DFT results

Formula  Space group  System  Theory  Result
PtGe2  Fm-3m  -  HSE12s  lowest optical phonon at the zone centre (negative if imaginary) 167.4 cm⁻¹
AgCuAl  Fmmm  -  r2SCAN  calculated band gap 0.0 eV
Na2MoBr6  R-3  -1.5% uniaxial strain along [11-20]  LDA  density of states within about 0.2 eV of the Fermi level 0.616 states/eV per atom; spin polarisation near the Fermi level 100 %; largest spin moment on one atom 1.665 μB
A15 Mo3Sn  -  under biaxial strain of +1.6% in the (110) plane, other dimensions fixed  PET-MAD-S 1.6 (machine-learned potential)  energy relative to the unstrained cell 11.98 meV/atom; mean in-plane stress, positive in tension 7.079 GPa